PBEsol run on Mo4As3P [Pm] finished: density of states N(E) averaged over approximately EF ± 0.4 eV = 0.630 states/eV per atom, shear modulus (VRH average) = 99.09 GPa, Hill Young's modulus EH = 254.7 GPa, highest zone-center phonon frequency of the computed cell = 379.6 cm⁻¹, mixing enthalpy with respect to Pnma MoAs and Pnma MoP = 8.323 meV per atom, νH = 0.285
r2SCAN run on Co₂NiCuAl₄ [Amm2], neutral V_Al (site 2 of 2), supercell of 32 atoms finished: density of states N(E) averaged over approximately EF ± 0.4 eV = 0.528 states/eV per atom
r2SCAN+SOC run on Nb₃Se₂, nanosheet (remark: doubtful) finished: density of states N(E) averaged over approximately EF ± 0.4 eV = 0.415 states/eV per atom
r2SCAN+SOC run on Mo₈P₅ [Pm] finished: density of states N(E) averaged over approximately EF ± 0.4 eV = 0.528 states/eV per atom
TM run on Ti₂C [I4₁/amd] finished: density of states N(E) averaged over approximately EF ± 0.4 eV = 0.514 states/eV per atom
r2SCAN run on PtNiCu₆ [C2/m], neutral Pt_Cu (next to 8 Cu, 3 Ni and 1 Pt), supercell of 32 atoms finished: density of states N(E) averaged over approximately EF ± 0.4 eV = 0.520 states/eV per atom
optB88-vdW run on Sn₇Ge₄Si [P3m1], neutral Si_Ge (site 1 of 4), supercell of 36 atoms finished: density of states N(E) averaged over approximately EF ± 0.4 eV = 0.141 states/eV per atom
r2SCAN run on HfPt₂Ni [P4/mmm] finished: density of states N(E) averaged over approximately EF ± 0.4 eV = 0.233 states/eV per atom
HSE06 run on ThPtIn [P-62m], neutral Th vacancy, 27-atom cell finished: density of states N(E) averaged over approximately EF ± 0.4 eV = 0.462 states/eV per atom
r2SCAN+rVV10 run on Pd₂Ag₇ [P6̄2m], In_Ag (13-fold site), sublattice concentration 1/21 finished: density of states N(E) averaged over approximately EF ± 0.4 eV = 0.306 states/eV per atom
PBEsol run on RhPtGe₂ [Pmn2₁], Co_Rh, sublattice concentration 1/8 finished: density of states N(E) averaged over approximately EF ± 0.4 eV = 0.252 states/eV per atom
HSE06 run on Pd9Au2Ag [P4/mmm], neutral Pd vacancy (site 4 of 4), 24-atom cell finished: density of states N(E) averaged over approximately EF ± 0.4 eV = 0.725 states/eV per atom
HSE12 run on Pd₃PtP₂Te₆ [P3̄m1] finished: density of states N(E) averaged over approximately EF ± 0.4 eV = 0.271 states/eV per atom
r2SCAN+D3(BJ) run on ZrTe₂ [P6₃mc], As_Te (site 2 of 2), sublattice concentration 1/16 (remark: doubtful: the average over energy may be far from the value at the Fermi level itself, and can even change the other way) finished: density of states N(E) averaged over approximately EF ± 0.4 eV = 0.237 states/eV per atom
LDA run on Ti₅Sn₃ [P6₃/mcm], Sb_Sn, sublattice concentration 1/12 finished: density of states N(E) averaged over approximately EF ± 0.4 eV = 0.981 states/eV per atom
PBEsol run on Ti2PdCu2 [P4/nmm] finished: density of states N(E) averaged over approximately EF ± 0.4 eV = 0.585 states/eV per atom
WC run on TaVFe4 [F-43m] (remark: doubtful) finished: density of states N(E) averaged over approximately EF ± 0.4 eV = 1.327 states/eV per atom, spin polarization P close to the Fermi level = -13.62 %
PBEsol run on Ta₃Mo₂ [R3̄m], Zr_Ta (next to 7 Mo and 7 Ta), sublattice concentration 1/21 finished: density of states N(E) averaged over approximately EF ± 0.4 eV = 0.779 states/eV per atom
r2SCAN run on Ba₃Ta₄O₁₂ [Im3̄m], Sb_Ta, sublattice concentration 1/8 finished: density of states N(E) averaged over approximately EF ± 0.4 eV = 0.095 states/eV per atom
WC run on La8Sb3As2S3 [C2/m] finished: density of states N(E) averaged over approximately EF ± 0.4 eV = 0.372 states/eV per atom
WC run on alpha-WP₂, Ag_W, sublattice concentration 1/12 finished: density of states N(E) averaged over approximately EF ± 0.4 eV = 0.340 states/eV per atom
PBEsol run on Mg3LaRh8 [Cm], neutral Rh vacancy (site 2 of 4), 36-atom cell finished: density of states N(E) averaged over approximately EF ± 0.4 eV = 0.914 states/eV per atom
PBEsol run on Ti₃AlC [Cmcm], neutral V_Al, supercell of 30 atoms finished: density of states N(E) averaged over approximately EF ± 0.4 eV = 0.766 states/eV per atom
vdW-DF-C09 run on TiCoAl [I4mm] finished: density of states N(E) averaged over approximately EF ± 0.4 eV = 0.946 states/eV per atom